Simulation summary

* intermetallic TiPd6Ag (P4/mmm, no. 123): r²SCAN width of hyperbolic range 0.00 eV, mean interband ε2 from 800 to 2500 nm 40
* intermetallic Ta5Rh4Pd (P4/mmm, no. 123): r²SCAN plasma frequency 6.20 eV, rms Fermi velocity 5.68 ×10⁵ m/s, resistivity times mean free path 7.62 ×10⁻¹⁶ Ω m², lowest plasma frequency 5.21 eV, highest plasma frequency 6.64 eV, resistivity times mean free path along best axis 6.68 ×10⁻¹⁶ Ω m²
* intermetallic Y6Ir5Pd (Immm, no. 71): r²SCAN plasma frequency 4.45 eV, rms Fermi velocity 6.48 ×10⁵ m/s, resistivity times mean free path 17.3 ×10⁻¹⁶ Ω m², lowest plasma frequency 3.41 eV, highest plasma frequency 4.98 eV, resistivity times mean free path along best axis 14.0 ×10⁻¹⁶ Ω m²
* Ni15ZnSi4 (P4/mmm): r²SCAN formation energy -0.37 eV/atom
* Cu5Si (Amm2): r²SCAN electrons per atom (filled shells, Cu 3d) 9.8, band centre from the Fermi level (filled shells, Cu 3d) -3.44 eV, electrons per atom (filled shells, Si 3p) 3.3, band centre from the Fermi level (filled shells, Si 3p) -5.03 eV
* LiMn3Se2S4 (P-3m1, no. 164): r2SCAN+rVV10 states at the Fermi level per eV per atom of its element (Mn 3d) 0.33, states at the Fermi level per eV per atom of its element (Se 4p) 0.30, states at the Fermi level per eV per atom of its element (S 3p) 0.38
* AgZrTeO6 (C2/c, no. 15): r²SCAN elastic constant (C11) 221 GPa, elastic constant (C12) 113 GPa, elastic constant (C13) 50.7 GPa, elastic constant (C22) 166 GPa, elastic constant (C23) 19.4 GPa, elastic constant (C33) 89.7 GPa
* BaFeRuP2 (barium iron ruthenium phosphide) (I-4m2, no. 119): r²SCAN electrons per atom (filled shells, Ba 5p) 6.0, band centre from the Fermi level (filled shells, Ba 5p) -14.05 eV, electrons per atom (filled shells, Fe 3d) 6.9, band centre from the Fermi level (filled shells, Fe 3d) -2.55 eV, electrons per atom (filled shells, Ru 4d) 7.5, band centre from the Fermi level (filled shells, Ru 4d) -3.15 eV
* ordered CuTe0.25S0.75 (Pmn2_1, no. 31): r²SCAN field gradient Vzz (Te) -24.9 ×10²¹ V/m², field gradient's asymmetry (Te) 0.09
* intermetallic TaMnCoRu (F-43m, no. 216): r²SCAN volume 14.1 Å³/atom
* lead tetrafluoride (PbF4) (I4/mmm, no. 139): HSE06 theoretical least direct gap 4.27 eV, theoretical band gap with spin-orbit coupling 3.84 eV, theoretical least direct gap with spin-orbit coupling 4.29 eV
* La2Cu2In (P4/mbm): r²SCAN states at the Fermi level per eV per atom of its element (La 5d) 0.97, states at the Fermi level per eV per atom of its element (La 4f) 0.10, states at the Fermi level per eV per atom of its element (Cu 3d) 0.073, states at the Fermi level per eV per atom of its element (In 5s) 0.022, states at the Fermi level per eV per atom of its element (In 5p) 0.60
* intermetallic NiPd14Cu (Amm2, no. 38): r²SCAN magnetic moment 0.38 μB/atom
* ordered Sr0.5Ca0.5Mg15O16 (P4/mmm, no. 123): r²SCAN nearest neighbours (Mg–O) 1.96 Å, nearest neighbours (Ca–O) 2.22 Å, nearest neighbours (Sr–O) 2.30 Å
* La2Ni3GaGe4 (P-4m2): r²SCAN density 7.66 g/cm³
* Re3N (rhenium nitride) (P-6m2, no. 187): r²SCAN states at the Fermi level per eV per atom of its element (Re 5d) 0.51, states at the Fermi level per eV per atom of its element (N 2p) 0.093